DFT results

IrPt₈Ga₇Sn₈ [F-43m, no. 216] | DFT (r2SCAN) | density 11.10 g/cm^3 | decomposition energy ΔEd (compound minus competing phases) 90 meV/atom | cohesive energy per atom 4.58 eV atom⁻¹ | electronic density of states at the Fermi level N(EF) 0.42 per eV per atom
CrNi₁₅Sb₄ [P4/mmm, no. 123] | DFT (r2SCAN) | density 9.61 g/cm^3 | decomposition energy ΔEd (compound minus competing phases) 38 meV/atom | cohesive energy per atom 4.24 eV atom⁻¹ | electronic density of states at the Fermi level N(EF) 0.75 per eV per atom
VNiAs [Pnma] | DFT (r2SCAN) | density 7.72 g/cm^3 | decomposition energy ΔEd (compound minus competing phases) -23 meV/atom | cohesive energy per atom 4.55 eV atom⁻¹ | electronic density of states at the Fermi level N(EF) 0.41 per eV per atom
Ba₂Ir₃O₁₀ [C2/m, no. 12] | DFT (r2SCAN) | density 8.59 g/cm^3 | decomposition energy ΔEd (compound minus competing phases) 28 meV/atom | cohesive energy per atom 5.08 eV atom⁻¹ | electronic density of states at the Fermi level N(EF) 0.17 per eV per atom
Co2GaGe2 [P-3m1] | DFT (r2SCAN) | density 8.23 g/cm^3 | decomposition energy ΔEd (compound minus competing phases) 50 meV/atom | cohesive energy per atom 4.08 eV atom⁻¹ | electronic density of states at the Fermi level N(EF) 0.30 per eV per atom
NbTe₃ [Cmcm, no. 63] | rev-vdW-DF2 | density 7.47 g/cm^3 | decomposition energy ΔEd (compound minus competing phases) 2 meV/atom | electronic density of states at the Fermi level N(EF) 0.48 per eV per atom
Hg16Cd15ReO16Se16 [P1] | DFT (r2SCAN) | density 7.85 g/cm^3 | decomposition energy ΔEd (compound minus competing phases) 190 meV/atom | cohesive energy per atom 2.42 eV atom⁻¹ | electronic density of states at the Fermi level N(EF) 0.05 per eV per atom
PbNi₈Co₃(PO₄)₈ [P1, no. 1] | r2SCAN+U | density 4.53 g/cm^3 | decomposition energy ΔEd (compound minus competing phases) 32 meV/atom